Zr segregant at the O-terminated Rh(111)/SiO<sub>2</sub>(0001) coincidence interface (SiO<sub>2</sub> as α-quartz) (solute replacing Rh, d = 0.3 Å from the interface plane, solute density 1/0.81 nm⁻², coincidence cell 13:4, twist 13.9°, ε(SiO<sub>2</sub>) = -1.5%, -1.5%) was studied in r²SCAN (remark: not checked against measurements; an idealized interface, with no sites tried inside the SiO2), where its solute segregation energy, referenced to a substitutional site in bulk Rh (negative values favour segregation) equals -2.45 eV.

Within HSE06 ΔSCF on r2SCAN geometries, a Ca<sub>Al</sub>-Zr<sub>Al</sub> pair in alpha-aluminum(III) oxide (charge 0, atom: Zr with 6 O at 2.02 to 2.08 Å, part of the defect) (remark: such values missed their lab check, which had only other elements) is found to have a Zr 3d BE shift referenced to the zirconium-on-aluminum defect with charge +1 of -0.67 eV.